Simulation summary

At the PBEsol level, the band of the symmetric Si-Cl stretch of Cl bonded to Si (mixed with the Ge-Si stretch of Si bonded to three Cl and Ge; skeletal bend at Si bonded to three Cl and Ge; one mode per cell) at the reacting site after the step SiCl2(g) + Cl* → SiCl3* (at a surface Ge atom next to Si) on Si(001)-2x1 with a chemisorbed Cl layer (lateral cell size 2.4 nm²) (remark: not checked against measurements; the product may have lower forms; rough, from few k-points) shows an in-plane infrared intensity Ix + Iy per cell of 110 km/mol.